{"compound": "HfO2", "space_group": "Pca21", "system": "Ti on Hf's site next to interstitial H, charge -2, spin 1/2, about C1 symmetry, nucleus: Hf with 7 O at 2.05 to 2.29 Å, 3.39 Å from the atom with the most spin", "method": "r2SCAN on HSE06 geometries", "remark": "hardly checked against measurements for such a metal; the electron may be partly the host's own; the isotropic part lacks core polarization", "isotropic ¹⁷⁷Hf hyperfine coupling a [MHz]": 5.49, "axial ¹⁷⁷Hf hyperfine coupling b (A∥ = a + 2b) [MHz]": 0.17}